HSE06+D3(BJ) gives PtNO2F6 (space group Cmmm) (remark: doubtful: it relaxed to a cell whose proportions differ from the given one's by over 8%; without LO-TO splitting) a maximum zone-center phonon frequency (no LO-TO splitting) of 2520 cm^-1.